Compound & Space group & Functional & Result & observed \\
\hline
monoclinic Cu$_{2}$SiS$_{3}$ & Cc & r²SCAN & shear modulus μ 39.5 GPa; Young's modulus 103 GPa; ν 0.31; calculated density 3.99 g/cm^3; bulk modulus (K) 88.6 GPa; A^U 0.72 & density 3.63 g/cm³ (low-temperature) \\
Ce2ThO6 & I4/mmm & r²SCAN & energy separation between the two highest valence bands 0.14 eV & - \\
Al$_{4}$Zr$_{3}$C$_{6}$ & R-3m & r²SCAN & optical absorption per unit volume of a small spherical particle in water between 400 and 700 nm 13 μm²/μm³; optical absorption per unit volume of a small spherical particle in water between 700 and 1350 nm 7.7 μm²/μm³ & - \\
Bi$_{2}$TeS$_{2}$ & R3m & r2SCAN+rVV10 & K$_{0}$ 34 GPa & - \\
SnAuTi$_{2}$ & P4/mmm & r²SCAN & unscreened free-carrier plasma energy ħω_p 3.17 eV; lowest bare plasma energy over all polarisations 1.33 eV; energy of the lowest plasmon mode 14.56 eV; solar absorptance α$_{s}$ (opaque) 49 %; visible light transmittance of a 10 nm film 25 %; width of the energy range where the principal components of Re ε differ in sign 0.00 eV & - \\
CoNiRh14 & Amm2 & r²SCAN & occupation n_3d per Co atom 7.6; E$_{F}$-referenced center of mass of the occupied Co 3d partial DOS -2.92 eV; occupation n_3d per Ni atom 8.7; E$_{F}$-referenced center of mass of the occupied Ni 3d partial DOS -2.17 eV; occupation n_4d per Rh atom 8.2; E$_{F}$-referenced center of mass of the occupied Rh 4d partial DOS -3.11 eV & - \\
AgIrSr$_{2}$N & P4/mmm & r²SCAN & optical absorption per unit volume of a small spherical particle in water between 400 and 700 nm 24 μm²/μm³; optical absorption per unit volume of a small spherical particle in water between 700 and 1350 nm 5.9 μm²/μm³ & - \\
LaCm$_{3}$O$_{4}$Cl$_{4}$ & Amm2 & r²SCAN & ⟨q$_{Bader}$⟩(La) 2.13 e; mean net Bader charge per curium atom 2.10 e; ⟨q$_{Bader}$⟩(O) -1.33 e; ⟨q$_{Bader}$⟩(Cl) -0.78 e & - \\
morinite (NaCa$_{2}$Al$_{2}$(PO$_{4}$)$_{2}$(OH)F$_{4}$·2H$_{2}$O) & - & r2SCAN shifted to the HSE06 gap & n$_{∞}$ 1.56; ε$_{inf}$ 2.42; refractive index at 589 nm 1.57; static electronic birefringence 0.018; birefringence at 589 nm 0.019; Abbe number V$_{d}$ 91 & refractive index 1.551 (morinite, at 589 nm, least principal value) \\
FeCaPN & P4/nmm & r²SCAN & average volume per atom 13 Å³ per atom & - \\
NiV$_{7}$ & I4/mmm & r²SCAN & average volume per atom 13 Å³ per atom & - \\
Ga$_{2}$Ni$_{2}$Ge & P-3m1 & r²SCAN & C11 208 GPa; C12 99.6 GPa; C13 77.4 GPa; C33 268 GPa; C44 69.8 GPa; C14 -2.1 GPa & - \\
CsCl-type PdMg & - & r²SCAN & unscreened plasma frequency 7.84 eV; RMS Fermi velocity 9.66 ×10⁵ m/s; product of resistivity and mean free path 8.01 ×10⁻¹⁶ Ω m² & - \\
Ni$_{2}$ZrP$_{2}$ & P-3m1 & r²SCAN & ⟨q$_{Bader}$⟩(Zr) 1.73 e; ⟨q$_{Bader}$⟩(Ni) 0.11 e; ⟨q$_{Bader}$⟩(P) -0.98 e & - \\
Sn$_{3}$Pd$_{4}$CaBa$_{2}$ & P-4m2 & r²SCAN & computed band-gap energy (incl. SOC) 0.00 eV & - \\
IrYCaGe$_{2}$ & C2/m & r²SCAN & average imaginary part of the interband relative permittivity (800–2500 nm) 19 & - \\